{"formula": "ZrLu₃As₄", "sg": "Cmmm, #65", "xc": "DFT-PBEsol", "mass density [g/cc]": 8.924, "mean distance to the closest neighbouring atom [Å]": 2.757, "cell parameter a [Å]": 7.855, "b-axis length [Å]": 11.09, "lattice constant c [Å]": 3.913, "⟨dNN⟩ (Lu site, 6-fold coordination) [Å]": 2.782}
{"formula": "Bi₆Sn₃Te₁₁Se", "sg": "Cm, #8", "xc": "r2SCAN+rVV10", "mass density [g/cc]": 7.245, "mean distance to the closest neighbouring atom [Å]": 3.062, "cell parameter a [Å]": 7.625, "b-axis length [Å]": 13.21, "lattice constant c [Å]": 14.31, "β (conventional cell) [°]": 100.2}
{"formula": "AlWV₂", "sg": "P4₂/mmc, #131", "xc": "DFT-r2SCAN", "mass density [g/cc]": 9.052, "mean distance to the closest neighbouring atom [Å]": 2.441, "cell parameter a [Å]": 4.765, "lattice constant c [Å]": 5.054, "⟨dNN⟩ (W site, 14-fold coordination) [Å]": 2.804}
{"formula": "Pb₈S₅Se₃", "sg": "C2/m, #12", "case": "C2/m ordering, 46% unlike pairs", "xc": "DFT-r2SCAN", "mass density [g/cc]": 7.700, "mean distance to the closest neighbouring atom [Å]": 3.000, "cell parameter a [Å]": 18.65, "b-axis length [Å]": 4.279, "lattice constant c [Å]": 14.19, "β (conventional cell) [°]": 128.5}
{"formula": "AuRu₂Co", "sg": "P4/mmm, #123", "xc": "DFT-PBEsol", "mass density [g/cc]": 14.15, "mean distance to the closest neighbouring atom [Å]": 2.555, "cell parameter a [Å]": 2.663, "lattice constant c [Å]": 7.579, "⟨dNN⟩ (Au site, 12-fold coordination) [Å]": 2.776}
{"formula": "Pd₂Cu₆Ru", "sg": "Immm, #71", "xc": "DFT-r2SCAN", "mass density [g/cc]": 10.21, "mean distance to the closest neighbouring atom [Å]": 2.533, "cell parameter a [Å]": 2.633, "b-axis length [Å]": 8.166, "lattice constant c [Å]": 10.52, "⟨dNN⟩ (Cu site, 12-fold coordination) [Å]": 2.599}
{"formula": "InK₂H₅", "sg": "P4/mmm, #123", "xc": "DFT-HSE06", "mass density [g/cc]": 2.276, "mean distance to the closest neighbouring atom [Å]": 2.179, "cell parameter a [Å]": 6.068, "lattice constant c [Å]": 3.925, "⟨dNN⟩ (In site, 6-fold coordination) [Å]": 1.939}
{"formula": "MgAs₂", "sg": "Cmce, #64", "xc": "DFT-r2SCAN", "mass density [g/cc]": 4.457, "mean distance to the closest neighbouring atom [Å]": 2.535, "cell parameter a [Å]": 7.907, "b-axis length [Å]": 8.604, "lattice constant c [Å]": 11.44, "⟨dNN⟩ (As site, 2-fold coordination) [Å]": 2.430}
{"formula": "PbZr₂", "sg": "I4/mcm, #140", "xc": "DFT-r2SCAN", "mass density [g/cc]": 9.056, "mean distance to the closest neighbouring atom [Å]": 2.927, "cell parameter a [Å]": 6.974, "lattice constant c [Å]": 5.875, "⟨dNN⟩ (Pb site, 10-fold coordination) [Å]": 3.020}
{"formula": "MgSr₄Ba", "sg": "Amm2, #38", "xc": "DFT-r2SCAN", "mass density [g/cc]": 2.781, "mean distance to the closest neighbouring atom [Å]": 4.018, "cell parameter a [Å]": 6.720, "b-axis length [Å]": 12.52, "lattice constant c [Å]": 7.267, "⟨dNN⟩ (Mg site, 12-fold coordination) [Å]": 4.126}
{"formula": "Au3Bi3Te5Se", "sg": "Cm", "xc": "DFT-r2SCAN", "remark": "doubtful: the cells may differ in a second way, such as a distortion that only some of them made, so their differences needn't come from the stated change", "mass density [g/cc]": 8.595}
{"formula": "spinel nickel germanate", "case": "uniaxial [110] strain of -3%", "xc": "DFT-HSE06", "mass density [g/cc]": 6.133, "mean distance to the closest neighbouring atom [Å]": 1.848, "d_min(Ge–first shell) [Å]": 1.767, "distance from Ge to its farthest first-shell neighbor [Å]": 1.773, "mean strain normal to the load axis [%]": 0.905}
{"formula": "Ta5BSn3", "sg": "P63/mcm", "xc": "DFT-r2SCAN", "mass density [g/cc]": 13.44, "mean distance to the closest neighbouring atom [Å]": 2.586, "cell parameter a [Å]": 8.150, "lattice constant c [Å]": 5.462, "average distance from the Ta site to its first coordination shell [Å]": 2.678}
{"formula": "SnTa", "sg": "F4̄3m, #216", "xc": "DFT-r2SCAN", "mass density [g/cc]": 7.991, "mean distance to the closest neighbouring atom [Å]": 2.724, "cell parameter a [Å]": 6.292, "⟨dNN⟩ (Sn site, 4-fold coordination) [Å]": 2.724}
{"formula": "SrAg2F8", "sg": "I422", "xc": "DFT-HSE06", "mass density [g/cc]": 4.144, "mean distance to the closest neighbouring atom [Å]": 1.966, "cell parameter a [Å]": 5.695, "lattice constant c [Å]": 11.25, "⟨dNN⟩ (Sr site, 8-fold coordination) [Å]": 2.531}
{"formula": "Cr8Al", "sg": "C2/m", "xc": "DFT-r2SCAN", "mass density [g/cc]": 7.088, "mean distance to the closest neighbouring atom [Å]": 2.405, "cell parameter a [Å]": 9.019, "b-axis length [Å]": 8.566, "lattice constant c [Å]": 2.828, "β (conventional cell) [°]": 108.3}
{"formula": "Pb2Hg2SSe3", "sg": "P3m1", "xc": "DFT-PBEsol", "mass density [g/cc]": 6.992, "mean distance to the closest neighbouring atom [Å]": 2.695, "cell parameter a [Å]": 4.272, "lattice constant c [Å]": 16.30, "⟨dNN⟩ (Pb site, 4-fold coordination) [Å]": 2.940}
{"formula": "Sc5AlGaN7", "sg": "R3m", "xc": "DFT-r2SCAN", "mass density [g/cc]": 4.642, "mean distance to the closest neighbouring atom [Å]": 2.194, "cell parameter a [Å]": 3.123, "lattice constant c [Å]": 53.32, "⟨dNN⟩ (Al site, 6-fold coordination) [Å]": 2.124}
{"formula": "MgCd3SeTe3", "sg": "R3m", "xc": "DFT-r2SCAN", "mass density [g/cc]": 5.178, "mean distance to the closest neighbouring atom [Å]": 2.759, "cell parameter a [Å]": 4.534, "lattice constant c [Å]": 44.49, "⟨dNN⟩ (Mg site, 4-fold coordination) [Å]": 2.717}
{"formula": "Cu₂Co₂₀FeMn", "sg": "Amm2, #38", "xc": "DFT-PBEsol", "remark": "doubtful", "mass density [g/cc]": 9.359, "mean distance to the closest neighbouring atom [Å]": 2.425, "cell parameter a [Å]": 11.94, "b-axis length [Å]": 4.930, "lattice constant c [Å]": 8.541, "⟨dNN⟩ (Cu site, 12-fold coordination) [Å]": 2.471}
{"formula": "Pd₅Rh", "sg": "Cmmm, #65", "xc": "DFT-r2SCAN", "mass density [g/cc]": 11.95, "mean distance to the closest neighbouring atom [Å]": 2.733, "cell parameter a [Å]": 3.896, "b-axis length [Å]": 11.67, "lattice constant c [Å]": 3.883, "⟨dNN⟩ (Pd site, 12-fold coordination) [Å]": 2.752}
{"formula": "GaVO₄ (gallium vanadate)", "sg": "P2/c, #13", "xc": "DFT-r2SCAN", "mass density [g/cc]": 5.286, "mean distance to the closest neighbouring atom [Å]": 1.815, "cell parameter a [Å]": 4.445, "b-axis length [Å]": 5.469, "lattice constant c [Å]": 4.773, "β (conventional cell) [°]": 90.53}
{"formula": "InGa3AsBi3", "sg": "Amm2", "xc": "DFT-r2SCAN", "mass density [g/cc]": 6.851, "mean distance to the closest neighbouring atom [Å]": 2.631, "cell parameter a [Å]": 4.449, "b-axis length [Å]": 8.883, "lattice constant c [Å]": 12.58, "⟨dNN⟩ (Bi site, 4-fold coordination) [Å]": 2.765}
{"formula": "Ba2TiSnO6", "sg": "Fm-3m", "xc": "DFT-r2SCAN", "mass density [g/cc]": 6.635, "mean distance to the closest neighbouring atom [Å]": 2.173, "cell parameter a [Å]": 8.132, "⟨dNN⟩ (Ba site, 12-fold coordination) [Å]": 2.876}